Simulation summary

compound  system  functional  remark  segregation energy from a substitutional site in bulk Rh (negative if bound) [eV]
W at the Rh/TiN coincidence phase boundary with (111) planes facing each other and N-terminated TiN  substituting on the most compressed Rh site, one solute atom per 1.00 nm², matched at 16:13 surface cells, rotated by 13.9°, TiN strained by -0.4% and -0.4%  r2SCAN  not checked against measurements; an idealized interface, with no sites tried inside the TiN  -0.19